Simulation summary

Cr3PtAu4 intermetallic [#10] by r2SCAN => atomic volume 16.3 Å^3/atom
ordered W0.25Mo0.75S0.25Se1.75 [#6] by rev-vdW-DF2 => calculated direct band gap 1.142 eV
C2H6Hg [#14], at 0.5 GPa by rVV10 => average electron effective mass 0.78 m_0
orthorhombic tridymite (silica) [#20], +1.8% shear strain between [001] and [100] by PBEsol => ΔE vs. the undeformed cell 0.344 meV atom⁻¹, shear stress τ 0.407 GPa
RuRh3Al4 intermetallic [#123] by LDA (remark: without LO-TO splitting) => highest-frequency Γ mode without LO–TO splitting 423 1/cm
gold copper phosphide (AuCu5P) [#123] by PET-OMat-S (machine-learned potential) => bulk modulus B_0 126 GPa
copper tin oxide (CuSn3O4) [#99], -2% biaxial strain in the (001) plane by r2SCAN+rVV10 => calculated band gap 0.00 eV
barium yttrium bismuth oxide (Ba4YBiO8) [#65] by MVS => average electron effective mass 0.57 m_0
strontium zinc silicide (Sr3Zn4Si2) [#12], +2.25% biaxial strain in the (001) plane, other dimensions held by LDA => calculated band gap 0.00 eV
LuAlH6 [R-3m] by HSE06 (remark: doubtful: it includes the strain energy of another functional's geometry) => heat of formation -0.27 eV atom⁻¹
Co2AuSn4 intermetallic [#166], at 2.5 GPa by r2SCAN => atomic volume 18.9 Å^3/atom
Ti5Co4Pt intermetallic [#123] by r2SCAN+rVV10 => DOS near E_F (about ±0.2 eV) 0.761 states/eV per atom, electron spin polarization in an energy window around E_F 34.24 %, maximum local spin moment 1.455 μ_B
Al3B3N5Sb [#8], at 2.5 GPa by rev-vdW-DF2 => atomic volume 12.8 Å^3/atom
Sn3Be2Se4Te [#160], on the lattice of Cd3Be2Se4Te by HISS => DOS near E_F (about ±0.2 eV) 0.213 states/eV per atom
ordered Cd0.25Hg0.75S [#160] by GAM => atomic volume 27.8 Å^3/atom
C3HClTe3 [#14] by r2SCAN+D3(BJ) => directionally averaged hole effective mass (harmonic mean) 1.245 m_0